Within r2SCAN+rVV10, isolated Sc atom on free-standing monolayer octahedral (1T) PtSe2 with one Pt site vacant (where it lands from below) (remark: the atom pulls one of the sheet's from its place) is found to have a Bader charge of Sc of 1.62 e, a Hirshfeld moment of Sc of 0.05 μB, a net spin moment of 1 μB, a shortest Sc-Pt distance of 2.46 Å and a shortest Sc-Se distance of 2.71 Å. The Sc_Hf–Sn_Hf center in monoclinic HfO2 (P21/c) (charge -1, atom: Sc with 7 O at 2.06 to 2.33 Å, part of the defect) was studied in DFT-r2SCAN, where its Bader charge of Sc (ground state) equals 2.11 e.